Relaxed structures from a DFT study of Al on Si's site near the interface of SiO2 on the polar faces of 4H-SiC

They can include metastable forms and reference structures, such as a clean host or a free molecule. Learned potentials proposed many of the starting structures, and made any amorphous part.

A periodic cell (AlC182H16O126Si239, charge -1), relaxed in HSE06:
564
Lattice="10.6704 11.089 0 -11.524 11.089 0 -0.8096 0.6209 25.9901" pbc="T T T"
C 4.058 4.633 0.514
C 3.631 15.722 0.513
C 3.166 7.625 0.638
C 2.74 18.713 0.641
C 0.969 5.3 0.734
C -4.944 6.863 0.714
C 6.153 6.863 0.715
C -2.826 9.032 0.712
C 8.271 9.032 0.713
C -3.561 12.136 0.744
C 7.536 12.136 0.744
C -6.589 12.722 0.659
C 4.508 12.721 0.658
C 0.542 16.389 0.735
C 1.886 2.38 0.774
C -1.084 3.052 0.803
C -1.914 6.068 0.815
C 0.181 8.29 0.816
C -5.793 9.817 0.792
C 5.305 9.816 0.792
C -8.78 10.561 0.773
C 2.317 10.561 0.772
C -0.674 11.203 0.78
C 10.423 11.202 0.781
C 1.459 13.47 0.774
C -1.51 14.141 0.804
C -4.493 14.979 0.791
C 6.604 14.979 0.79
C -2.341 17.157 0.817
C -0.245 19.379 0.817
Si 2.75 5.852 1.183
Si -7.897 13.986 1.245
Si 3.2 13.985 1.244
Si 2.323 16.94 1.183
Si -6.223 8.086 1.344
Si 4.874 8.086 1.344
Si -4.065 10.327 1.284
Si 7.033 10.327 1.285
Si -5.79 16.218 1.305
Si 5.307 16.218 1.304
Si 0.606 3.579 1.399
Si -2.362 4.32 1.402
Si -0.227 6.585 1.447
Si -3.245 7.322 1.358
Si 1.893 8.819 1.356
Si -1.117 9.5 1.388
Si -7.064 11.043 1.374
Si 4.034 11.043 1.373
Si -10.066 11.75 1.395
Si 1.032 11.751 1.395
Si -4.928 13.265 1.364
Si 6.169 13.264 1.364
Si 0.18 14.668 1.4
Si -2.788 15.409 1.403
Si -0.654 17.674 1.449
Si -3.672 18.411 1.36
Si 1.466 19.908 1.357
Si -1.544 20.589 1.389
Si -1.892 12.455 1.512
Si 9.205 12.454 1.512
C 2.749 5.842 3.131
C 2.322 16.931 3.131
C -3.223 7.319 3.239
C -6.222 8.072 3.224
C 4.876 8.072 3.224
C 1.904 8.805 3.24
C -4.065 10.313 3.199
C 7.033 10.312 3.199
C -7.064 11.036 3.249
C 4.034 11.035 3.249
C -4.931 13.24 3.246
C 6.166 13.239 3.246
C -7.904 13.986 3.169
C 3.193 13.986 3.169
C -5.798 16.2 3.203
C 5.298 16.2 3.202
C -3.65 18.408 3.24
C 1.477 19.894 3.241
C 0.618 3.608 3.272
C -2.363 4.357 3.27
C -0.223 6.571 3.297
C -1.1 9.521 3.266
C -10.057 11.756 3.271
C 1.041 11.757 3.27
C -1.923 12.477 3.342
C 9.174 12.476 3.342
C 0.191 14.697 3.273
C -2.79 15.446 3.272
C -0.65 17.66 3.298
C -1.527 20.61 3.268
Si 2.34 4.125 3.828
Si 4.446 6.341 3.831
Si -4.508 8.572 3.841
Si 6.59 8.571 3.844
Si 4.881 14.475 3.85
Si 1.914 15.214 3.829
Si 4.019 17.43 3.83
Si 0.209 1.894 3.93
Si -0.654 4.843 3.899
Si -3.662 5.594 3.859
Si 1.496 7.071 3.857
Si -1.518 7.804 3.894
Si -7.493 9.307 3.873
Si 3.605 9.307 3.873
Si 0.617 10.025 3.887
Si 8.723 10.749 3.909
Si -2.374 10.75 3.906
Si -5.355 11.518 3.869
Si 5.743 11.517 3.87
Si -8.341 12.268 3.865
Si 2.757 12.267 3.865
Si -0.217 12.984 3.93
Si -3.228 13.722 3.898
Si 7.87 13.721 3.898
Si -6.216 14.476 3.851
Si -1.081 15.933 3.9
Si -4.089 16.684 3.862
Si 1.069 18.16 3.859
Si -1.945 18.893 3.897
Si 0.189 21.114 3.89
C 2.342 4.124 5.735
C -3.658 5.595 5.747
C 4.451 6.343 5.73
C 1.492 7.072 5.748
C -4.51 8.566 5.737
C 6.588 8.565 5.739
C -6.214 14.47 5.747
C 4.884 14.469 5.745
C 1.916 15.214 5.736
C -4.084 16.685 5.749
C 4.024 17.432 5.729
C 1.065 18.161 5.75
C 0.199 1.896 5.799
C -0.656 4.848 5.772
C -1.515 7.807 5.771
C -7.493 9.304 5.763
C 3.606 9.303 5.763
C 0.619 10.029 5.776
C -2.376 10.754 5.782
C 8.721 10.753 5.784
C -5.357 11.506 5.757
C 5.741 11.504 5.758
C -8.342 12.261 5.763
C 2.756 12.261 5.762
C -0.228 12.985 5.799
C -3.23 13.72 5.774
C 7.868 13.72 5.773
C -1.083 15.938 5.774
C -1.942 18.895 5.775
C 0.191 21.117 5.78
Si 0.639 3.627 6.384
Si -2.371 4.36 6.375
Si 2.761 5.843 6.385
Si -0.217 6.577 6.372
Si -3.235 7.327 6.364
Si -6.215 8.067 6.373
Si 4.884 8.066 6.379
Si 1.906 8.797 6.392
Si -1.089 9.531 6.401
Si -4.085 10.277 6.399
Si 7.013 10.275 6.405
Si -7.063 11.026 6.395
Si 4.036 11.024 6.397
Si -10.044 11.756 6.409
Si 1.054 11.756 6.407
Si -1.947 12.483 6.389
Si 9.15 12.482 6.391
Si -4.941 13.226 6.382
Si 6.157 13.225 6.382
Si -7.913 13.981 6.391
Si 3.185 13.98 6.391
Si 0.213 14.717 6.384
Si -2.798 15.45 6.377
Si -5.797 16.201 6.367
Si 5.3 16.2 6.362
Si 2.334 16.932 6.386
Si -0.645 17.667 6.376
Si -3.662 18.417 6.371
Si 1.478 19.886 6.395
Si -1.517 20.619 6.408
C -2.368 4.357 8.247
C -0.214 6.582 8.243
C -3.238 7.333 8.235
C -2.794 15.446 8.248
C -5.799 16.203 8.244
C 5.297 16.202 8.241
C -0.639 17.671 8.246
C -3.664 18.422 8.241
C 0.643 3.627 8.256
C 2.757 5.84 8.276
C -6.213 8.065 8.264
C 4.885 8.064 8.268
C -9.192 8.797 8.281
C 1.904 8.797 8.275
C -1.088 9.535 8.28
C -4.086 10.28 8.286
C 7.013 10.279 8.29
C -7.065 11.021 8.287
C 4.034 11.02 8.288
C -10.047 11.759 8.294
C 1.052 11.759 8.291
C -1.949 12.479 8.256
C 9.149 12.479 8.256
C -4.945 13.215 8.259
C 6.152 13.215 8.258
C -7.912 13.974 8.285
C 3.186 13.974 8.284
C 0.218 14.717 8.257
C 2.332 16.931 8.279
C -1.516 20.623 8.287
Si -1.058 3.103 8.85
Si -1.936 6.115 8.822
Si -1.484 14.194 8.849
Si -4.534 14.948 8.838
Si 6.563 14.946 8.834
Si -2.362 17.204 8.831
Si 1.051 5.345 8.91
Si -4.935 6.832 8.888
Si -7.911 7.566 8.918
Si 3.186 7.565 8.917
Si 0.197 8.3 8.9
Si -2.803 9.046 8.902
Si -5.791 9.784 8.923
Si 5.31 9.782 8.936
Si -8.768 10.522 8.919
Si 2.332 10.521 8.918
Si -11.764 11.265 8.914
Si -0.665 11.266 8.908
Si -3.651 12.008 8.917
Si 7.446 12.006 8.921
Si -6.643 12.741 8.943
Si 4.455 12.739 8.943
Si -9.616 13.49 8.927
Si 1.483 13.489 8.926
Si -7.491 15.698 8.92
Si 3.606 15.696 8.918
Si 0.625 16.435 8.914
Si -5.36 17.922 8.903
Si -0.232 19.389 8.908
Si -3.232 20.133 8.921
C -1.046 3.092 10.705
C -1.938 6.121 10.666
C -1.468 14.177 10.703
C -4.542 14.935 10.682
C 6.554 14.939 10.679
C -2.36 17.205 10.669
C 1.046 5.34 10.812
C -4.934 6.832 10.78
C -7.906 7.567 10.819
C 3.183 7.564 10.807
C 0.188 8.293 10.784
C -2.806 9.045 10.792
C -5.791 9.784 10.823
C 5.309 9.782 10.831
C -8.772 10.523 10.803
C 2.326 10.522 10.8
C -11.768 11.273 10.799
C -0.669 11.272 10.795
C -3.647 12.011 10.822
C 7.45 12.015 10.817
C -9.618 13.497 10.828
C 1.482 13.496 10.826
C -7.488 15.697 10.819
C 3.611 15.697 10.819
C 0.627 16.429 10.817
C -5.359 17.92 10.791
C -0.234 19.382 10.791
C -3.233 20.131 10.809
C -6.646 12.739 10.866
C 4.452 12.739 10.864
Si -2.367 4.353 11.086
Si -2.79 15.441 11.09
Si -5.327 5.093 11.385
Si 2.759 5.843 11.449
Si -0.261 6.559 11.391
Si -3.218 7.299 11.383
Si -9.205 8.797 11.42
Si 1.893 8.795 11.415
Si -1.087 9.541 11.39
Si -4.08 10.281 11.437
Si -10.057 11.763 11.409
Si 1.046 11.761 11.406
Si -4.919 13.255 11.45
Si 6.18 13.254 11.448
Si -5.753 16.185 11.39
Si -0.687 17.646 11.403
Si -3.64 18.382 11.427
Si -1.518 20.628 11.405
Si -1.516 1.424 11.458
Si 0.6 3.62 11.456
Si -6.199 8.06 11.462
Si 4.89 8.057 11.485
Si 7.019 10.284 11.476
Si -7.079 10.999 11.48
Si 4.024 10.994 11.483
Si -1.937 12.513 11.452
Si -7.926 13.992 11.5
Si 3.175 13.987 11.499
Si 0.177 14.708 11.455
Si 2.337 16.93 11.452
C -2.36 4.341 12.808
C -2.778 15.4 12.809
C -5.281 5.088 13.262
C 2.765 5.842 13.347
C -0.292 6.529 13.289
C -3.201 7.269 13.275
C -9.22 8.794 13.291
C 1.853 8.796 13.285
C -1.091 9.555 13.256
C -4.083 10.279 13.323
C 7.03 10.351 13.329
C -10.05 11.764 13.264
C 1.047 11.763 13.26
C -5.708 16.166 13.263
C -0.695 17.612 13.298
C -3.574 18.3 13.286
C -1.511 20.643 13.263
C -1.509 1.46 13.428
C 0.56 3.624 13.406
C 4.832 8.032 13.371
C -6.181 8.057 13.402
C -7.08 10.98 13.402
C 4.017 10.979 13.397
C -1.941 12.532 13.423
C -4.904 13.263 13.377
C 6.188 13.287 13.372
C 0.14 14.709 13.404
C 2.364 16.944 13.353
C -7.944 14.008 13.457
C 3.154 14.009 13.458
Si -0.907 4.791 13.836
Si -3.461 5.436 13.783
Si -1.505 7.811 13.835
Si -1.329 15.875 13.837
Si -3.871 16.52 13.777
Si -2.744 2.88 13.863
Si -6.542 6.299 13.916
Si 4.538 6.304 13.898
Si 1.416 7.067 13.883
Si -10.491 10.04 13.881
Si 0.608 10.043 13.875
Si -2.372 10.772 13.919
Si 8.717 10.776 13.937
Si -3.165 13.961 13.87
Si 0.998 18.154 13.89
Si -1.931 18.889 13.855
Si 0.22 1.873 13.988
Si 2.239 4.193 14.034
Si -4.437 8.526 13.952
Si -7.547 9.215 14.029
Si 3.544 9.198 14.01
Si -5.358 11.521 13.96
Si 5.753 11.527 13.951
Si -8.367 12.237 13.958
Si 2.737 12.229 13.955
Si -0.203 12.958 13.986
Si -6.176 14.507 13.951
Si 4.92 14.51 13.951
Si 1.82 15.282 14.034
Al 6.642 8.514 14.064
C -2.381 4.409 15.122
C -2.798 15.477 15.123
H 1.255 7.133 15.332
H 0.855 18.226 15.338
O -6.306 6.165 15.547
O 4.774 6.155 15.533
O -1.561 7.941 15.466
O -10.413 10.212 15.525
O 0.657 10.213 15.521
O -1.92 19.049 15.482
O 0.428 1.657 15.649
O -4.107 8.56 15.584
O -7.768 8.939 15.65
O 3.309 8.945 15.638
O -2.366 10.512 15.551
O 8.787 10.524 15.566
O -5.459 11.538 15.579
O 5.619 11.582 15.57
O -8.571 12.122 15.589
O 2.519 12.115 15.585
O -0.005 12.744 15.648
O -6.015 14.713 15.583
O 5.082 14.725 15.582
O 1.99 4.481 15.654
O 1.568 15.576 15.652
O 7.057 8.558 15.777
Si -2.611 9.002 16.113
H -2.398 4.451 16.207
Si -9.996 11.633 16.211
Si 1.098 11.629 16.208
H -2.812 15.521 16.208
Si -2.976 20.101 16.163
Si -6.342 16.006 16.498
Si 4.754 16.004 16.512
H -0.713 1.745 17.065
Si 2.405 5.139 17.082
O 2.452 6.752 17.081
Si -8.025 8.249 17.108
Si 3.082 8.251 17.094
Si -5.308 11.85 17.14
Si 5.785 11.879 17.128
H -1.131 12.857 17.075
Si 1.971 16.226 17.087
O 2.017 17.84 17.094
O -4.078 12.874 17.328
O 7.022 12.898 17.321
O -7.642 15.658 17.396
O 3.45 15.662 17.402
O -5.255 16.366 17.632
O -4.833 5.273 17.651
O -2.345 8.95 17.681
O -6.64 12.561 17.742
O 4.458 12.605 17.73
O -2.612 20.072 17.729
O -6.57 8.199 17.798
O 4.538 8.21 17.779
O -9.877 11.493 17.814
O 1.223 11.488 17.81
O -1.076 1.566 17.942
O -5.036 10.418 17.861
O 6.052 10.46 17.863
O -1.508 12.649 17.94
O -9.021 9.098 18.063
O 2.076 9.088 18.053
O 1.513 4.603 18.322
O 1.079 15.679 18.321
Si -2.917 13.258 18.381
Si 8.183 13.26 18.378
O -2.379 3.792 18.516
O -2.809 14.878 18.515
Si -5.524 9.081 18.636
Si 5.602 9.091 18.598
O -2.15 6.491 18.712
O -2.554 17.581 18.71
Si -2.709 7.998 18.927
Si -9.622 10.324 18.932
Si 1.488 10.315 18.924
Si -3.084 19.104 18.92
O -4.319 8.085 19.037
O -4.696 19.205 18.981
Si -6.973 13.321 19.136
Si 4.12 13.322 19.141
Si -5.23 5.053 19.246
Si -5.651 16.141 19.224
O -8.534 13.705 19.278
O 2.555 13.695 19.288
O -6.046 14.589 19.412
O 5.029 14.599 19.447
Si -2.408 5.085 19.487
Si -2.832 16.181 19.479
Si 1.886 3.725 19.643
Si 1.452 14.806 19.647
H -6.269 5.967 19.709
O 0.084 10.026 19.663
H -6.698 17.044 19.692
O -0.348 21.114 19.674
O -3.342 12.557 19.779
O 7.756 12.562 19.777
O -6.226 9.57 19.991
O 4.899 9.552 19.973
O -3.884 5.244 20.128
O 2.534 10.648 20.137
O -8.58 10.669 20.147
O -4.312 16.341 20.113
O 0.528 3.027 20.182
O 0.094 14.11 20.186
O -2.047 8.609 20.253
O -6.562 12.267 20.282
O 4.543 12.251 20.264
O -2.466 19.672 20.293
Si 4.084 10.758 20.642
O -1.321 4.863 20.656
Si -7.036 10.78 20.662
O -1.753 15.949 20.655
Si -1 9.697 20.812
Si -1.428 20.78 20.826
O 2.437 4.666 20.874
O 2.002 15.755 20.872
Si -0.514 3.608 21.288
O -1.843 10.984 21.311
O 9.25 10.982 21.314
Si -2.845 12.259 21.277
Si 8.253 12.26 21.275
Si -0.947 14.698 21.29
O -1.547 2.465 21.735
O -1.98 13.554 21.74
O 1.058 6.702 21.767
O 0.631 17.793 21.77
O -0.244 9.014 22.073
O -0.658 20.114 22.09
Si 1.659 5.25 22.174
O -6.579 10.696 22.216
O 4.533 10.682 22.201
O -4.169 12.03 22.205
O 6.93 12.036 22.204
Si 1.227 16.338 22.174
O 0.417 4.223 22.485
O -0.016 15.313 22.486
Si 0.197 7.637 22.766
Si -0.229 18.728 22.772
Si -5.47 11.536 23.062
Si 5.629 11.53 23.054
O -1.121 6.791 23.226
O -1.548 17.882 23.228
O 2.536 5.498 23.512
O 2.11 16.579 23.51
O -6.294 12.665 23.844
O 4.794 12.652 23.837
O -2.264 4.462 24.13
O 1.146 7.924 24.052
O -2.692 15.552 24.13
O 0.722 19.003 24.059
O -7.408 14.79 24.244
O 3.7 14.789 24.245
O -1.342 2.033 24.341
O -6.024 5.997 24.327
O -7.164 8.188 24.29
O 3.932 8.187 24.289
O -4.424 8.251 24.306
O -4.931 10.655 24.293
O 6.17 10.655 24.289
O -1.765 13.124 24.342
O -6.45 17.085 24.328
O -4.851 19.339 24.307
O -8.721 10.115 24.353
O 2.38 10.12 24.353
O -2.387 10.382 24.36
O -11.097 11.256 24.355
O -0.001 11.252 24.355
O -8.891 12.669 24.384
O 2.201 12.674 24.385
O -2.811 21.467 24.362
Si -1.503 5.877 24.494
Si -1.931 16.967 24.494
Si -7.846 16.265 24.619
Si 3.253 16.262 24.617
Si -5.783 7.518 24.84
Si 5.315 7.517 24.84
Si -8.659 8.563 24.784
Si 2.438 8.566 24.781
Si -3.785 9.679 24.849
Si 7.312 9.678 24.849
Si -7.44 13.293 24.765
Si 3.658 13.29 24.762
Si -9.598 11.324 24.923
Si 1.499 11.326 24.922
Si -1.465 11.632 24.91
Si 9.632 11.631 24.91
Si -2.301 3.123 25.072
Si -2.725 14.213 25.073
O -0.097 5.666 25.314
O -0.526 16.754 25.315
O -2.541 6.764 25.374
O -4.075 13.234 25.36
O 7.019 13.235 25.359
O -2.968 17.854 25.375
H 0.995 3.009 25.67
H -0.647 8.866 25.712
H -6.632 10.449 25.69
H 4.467 10.449 25.69
H 0.566 14.099 25.67
H -5.272 15.588 25.687
H 5.824 15.586 25.687
H -1.075 19.954 25.713
